Calculated properties

Formula; Symmetry; Theory; Atomic volume [Å³ per atom]
gallium aluminum arsenide GaAl₅As₆; No. 25; rSCAN; 22.9
HgCdSSe; No. 160; DFT (r2SCAN); 27.5